According to r²SCAN, the Al_N substitution in the TiN(001)/amorphous HfO₂/TiN(001) sandwich containing 5.2 extra O per nm² (0.7 Å from the electrode's outer plane at interface 1, at a site bonded to 1 Hf + 5 Ti, 8.6×10¹³ per cm²) (remark: one site in one model; the defect moves or rebonds away from this site; includes another atom's leaving its site; includes a wider rearrangement of the stack; not checked against measurements) has a formation energy at the electrode's Fermi level (against fcc Al and N2 molecules) of 0.43 eV.